KPd2 (space group Fd-3m, cubic), (311) facet / r²SCAN / surface energy 0.85 J/m²
Ta4VSi3 (space group I4/mcm, tetragonal), (301) facet / r²SCAN / surface energy 2.75 J/m²
SmFe6Ga6 (space group Immm, orthorhombic), (110) facet / r²SCAN / surface energy 1.71 J/m²
rutile iridium oxide, (101) facet / r²SCAN / surface energy 2.00 J/m²
Zr3GaC (space group Cmcm, orthorhombic), (011) facet / PBEsol / surface energy 1.92 J/m²
Au2TiAl (space group Fm-3m), (111) surface / r²SCAN / surface energy 1.18 J/m²
B2 RuGa (space group Pm-3m), (221) surface / r2SCAN+rVV10 / surface energy 2.50 J/m²
stannane (space group C2/c, monoclinic), (11-3) facet / r2SCAN+rVV10 / surface energy 0.09 J/m²
NbCuGa (space group Amm2, orthorhombic), (110) facet / r²SCAN / surface energy 2.08 J/m²
La2(CN2)3 (space group C2/c, monoclinic), (10-1) facet / r²SCAN / surface energy 0.65 J/m²
Sc4GeSe3 (space group I4/mmm, tetragonal), (100) facet / r²SCAN / surface energy 0.61 J/m²
V4Al5 (space group C2/m, monoclinic), (40-3) facet / r²SCAN / surface energy 1.87 J/m²
HfTiRe (space group Imma, orthorhombic), (013) facet / r²SCAN / surface energy 2.61 J/m²
Hg3ZnSe4 (space group I-42m), (101) surface / r2SCAN+rVV10 / surface energy 0.41 J/m²
LaPt2B (space group P6_222, hexagonal), (11-22) facet / r²SCAN / surface energy 1.40 J/m²
MoIr2 (space group Pnma, orthorhombic), (100) facet / r²SCAN / surface energy 3.15 J/m²